Simulation summary

the Σ35 (513)[11-2] symmetric tilt grain boundary in fcc Cu, pulled along its normal at 0 K with the lateral lattice held, 40-site bicrystal 4.4 Å across at its narrowest with boundaries 12 Å apart, 450 eV cutoff, strain counted from the clean bicrystal's length by r²SCAN => distance between the Cu-Cu neighbours that the load stretches most (at 0% strain) 2.72 Å, radius of the largest void, to the nearest nucleus (at 0% strain) 1.8 Å